Simulation summary

hydroxylated α-quartz SiO2(0001) (9.7 geminal silanols/nm²), ordered monolayer of the aminosilane C6H17NSi (O-H* + R-SiMe2(NMe2) → O-SiMe2R* + HNMe2, R = ethyl) by rev-vdW-DF2 (remark: not checked against measurements; a small difference, which magnifies errors) -> differential reaction energy per molecule from 1.95 to 2.44 molecules/nm² (negative = favorable) -0.7 eV, differential reaction energy per molecule from 2.44 to 3.25 molecules/nm² (negative = favorable) 0.7 eV
W in Im-3m, exchange of a solute Sn atom with a neighboring W vacancy, migration path of 2.74 Å, initial-to-final site vector (0.5, 0.5, 0.5) in crystal coordinates by r²SCAN + a wind-force scattering model (remark: this method missed its lab check; its sign is often wrong in transition metals) -> wind effective charge–resistivity product K for current along the hop direction (negative if the atom is pushed with the electrons) 41 uOhm cm
pair of neutral La and Au atoms in vacuum, lowest potential curve found, separated-atom asymptote set to zero by scalar-relativistic r²SCAN (remark: not checked against measurements; r2SCAN's free La atom has a configuration that isn't the lowest in CCSD(T)) -> V(r = 1.2 Å) 133.6 eV, V(r = 1.3 Å) 84.46 eV, V(r = 1.4 Å) 53.45 eV, V(r = 1.5 Å) 33.57 eV, V(r = 1.6 Å) 20.69 eV, V(r = 1.8 Å) 6.879 eV
first transition state in the aqueous oxidation of the Si-Si bond of SiF3-Si(SiH3)3 (a cluster model of silicon) by peracetic acid, 3 further explicit waters, etchant at 1 mol/L, multistep oxidation; at this point: Si-O forms and H transfer by B3LYP-D4/C-PCM -> Si–Si distance to the leaving group 2.333 Å, absolute value of the imaginary frequency 228 cm-1, Si-O distance (forming bond) 2.117 Å, angle of the bond being formed to the leaving-group bond 90 degrees
a-InGaZnO4 (low density, 5.24 g/cc), O atom (bonded to 1 Ga and 3 Zn; 3.07 Å from the defect) at an O vacancy holding one H (charge +1; as H on metal; the missing O was bonded to 1 Ga and 2 Zn; nearest metals Ga at 1.6 Å, Zn at 2.0 Å, Zn at 2.1 Å, Zn at 3.4 Å and Ga at 3.6 Å) by r2SCAN (remark: such values missed their lab check; a learned potential made the glass) -> C_Q(¹⁷O) -1.56 MHz, asymmetry parameter of the nuclear quadrupole interaction 0.72
rock-salt MgO, vacancy on the Mg sublattice complexed with a vacancy on the Mg sublattice, most stable geometry for each charge state by HSE06 (remark: the pair may not be bound; the supercell may bias an open shell's anisotropy; not checked against measurements) -> formation energy change ΔE_form at the VBM for defect charge -3 and a -1.5% hydrostatic change in cell volume 160 meV, formation energy change ΔE_form at the VBM for defect charge -3 and a +1.5% hydrostatic change in cell volume -172 meV, formation energy shift for q = -3 at E_F = E_V under -2% in-plane biaxial strain on (001), energetically preferred orientation 43 meV, formation energy shift for q = -3 at E_F = E_V under +2% in-plane biaxial strain on (001), energetically preferred orientation -460 meV, formation energy at -1% strain under [110] uniaxial stress relative to the unstrained crystal, charge state -3, energetically most favourable orientation, Fermi level at the valence band maximum -60 meV, formation energy at +1% strain under [110] uniaxial stress relative to the unstrained crystal, charge state -3, energetically most favourable orientation, Fermi level at the valence band maximum -233 meV
bare (111)-oriented rhodium surface, Cl atom (bonded to Ta, and to Rh of the surface; one of 2 alike) of intact adsorbed TaCl5, at a coverage of 1.01/nm² by r²SCAN+rVV10 -> chlorine–tantalum bond length 2.39 Å, Cl(adsorbate)-Rh(surface) bond distance 2.39 Å, height h above the top non-H atom of the adsorbate-free slab 2.5 Å
breakdown of Ir(CH2CHCH2)(CO)3 already adsorbed on iridium (111) into Ir(CO)3* and CH2CHCH2* by harmonic transition-state theory on RPBE//rev-vdW-DF2 (remark: a bond is so stretched that an adsorbate may be little more than its pieces; a ligand is bound by another atom than usual; it probably has a faster way to split) -> log10 of the forward rate constant in s⁻¹ at 200 °C 2.4, log10 of the forward rate constant in s⁻¹ at 300 °C 4.1, log10 of the forward rate constant in s⁻¹ at 400 °C 5.2
Pd3Te2 in Cmcm, r2SCAN cell and atomic positions, with b > c > a by LAK + Boltzmann transport with a constant mean free path (remark: not checked against measurements) -> three-axis average of the transverse orbital MR at a field-mean free path product of 100 T nm 2.8 %, three-axis average of the transverse orbital MR at a field-mean free path product of 1000 T nm 63 %, ordinary (orbital) longitudinal magnetoresistance averaged over three axes at a field–mean-free-path product of 100 T nm 1.7 %, ordinary (orbital) longitudinal magnetoresistance averaged over three axes at a field–mean-free-path product of 1000 T nm 26 %
wurtzite BeO in P63mc, interstitial Mg by DD-RSH-CAM (remark: the guest may have taken a host atom's site; this charge state isn't settled) -> d_NN(Mg–O) at q = -1 1.89 Å, d_NN(Mg–O) at q = -2 1.89 Å
reaction NbH(Cp)* → NbH* + (Cp)* on Si-terminated NbSi2(10-12) by rev-vdW-DF2 (remark: this method puts whole depositions too far uphill; the surface itself rearranges) -> reaction energy with each species adsorbed separately 2.14 eV
Ti(OiPr)4 adsorbed on fluorinated monoclinic HfO2(-111), with 18.3 F per nm², 0.57 intact molecules per nm² by r²SCAN+rVV10 (remark: not checked against measurements; the surface is metastable, as it has a lower form; a bond of the surface opens) -> binding energy to the surface (negative if bound) -2.69 eV
Ga-Zn-O in the amorphous phase (Ga:Zn at. ratio 1:1), Ga atom (neighbours O at 1.81, 1.84, 1.85 and 1.86 Å; nearest metal Ga at 3.05 Å; 4.64 Å from the defect) at an O vacancy (charge +1; the missing O was bonded to 2 Ga and 1 Zn; nearest metals Zn at 1.5 Å, Ga at 1.8 Å, Ga at 3.0 Å, Ga at 3.1 Å and Ga at 3.3 Å) by LAK on r²SCAN geometries (remark: a learned potential made the glass; this form is never the stable one in HSE06) -> integrated s spin density within the atom's PAW sphere 0.001 electrons, p component of the local spin magnetization in the PAW sphere 0.001 electrons, atomic d spin population ρ_d within the PAW radius 0.000 electrons
elementary step (CH3)3CNH2* → CH3C(CH2)(CH3)NH2* + H* on PF3-covered Mo(110) with 3.6 preadsorbed PF3 per nm², lateral cell area: 1.12 nm² by harmonic transition-state theory on optB88-vdW//rev-vdW-DF2 (remark: the same calculation in rev-vdW-DF2 missed its lab check on clean surfaces' barriers; may be too fast, as any rise to the separated fragments isn't counted) -> log10 of the forward rate constant in s⁻¹ at 200 °C 6.7, log10 of the forward rate constant in s⁻¹ at 300 °C 7.8, log10 of the forward rate constant in s⁻¹ at 400 °C 8.5
Fe_W–H_ad complex in free-standing monolayer 2H-WS2 by HSE06 (remark: such values missed their lab check) -> (-/2-) CTL above the VBM 2.54 eV, (-/2-) CTL below the CBM -0.18 eV, vacuum-referenced (-1/-2) charge transition level -3.57 eV
P21/c monoclinic phase of Hf0.5Zr0.5O2 with Sc dopants at 6.25% of cation sites and charge-neutralizing O vacancies at 1.56% of sites, epitaxially strained to the (111) plane of the polar phase at 0% biaxial strain, in its own lowest-energy orientation, single Hf15Zr15Sc2O63 SQS by r²SCAN+rVV10 (remark: not checked against measurements; the monoclinic phase is strongly distorted) -> shortest edge length of the pseudo-cubic unit cell 5.071 Å, intermediate pseudocubic lattice constant 5.176 Å, length of the longest pseudocubic cell edge 5.378 Å